Within PBEsol on HSE06 geometries, Sc on Si's site next to a vacancy of C in 4H-SiC (P63mc) (4H polytype, charge -2, spin 1/2, on the hexagonal site of C and the quasi-cubic site of Si, about Cs symmetry, nucleus: Si with 3 C at 1.91 to 1.92 Å, 2.67 Å from the atom with the most spin) is found to have an atomic spin population (Voronoi partitioning) of 0.028 electrons. Within DD-PBE0 on HSE06 geometries, Ca on Hf's site next to a vacancy of O in monoclinic HfO2 (P21/c) (charge -1, spin 1/2, on the O site with 3 Hf at a mean 2.08 Å, about C1 symmetry, nucleus: Hf with 6 O at 2.03 to 2.22 Å, with the most spin) is found to have an atomic spin population (Voronoi partitioning) of 0.320 electrons.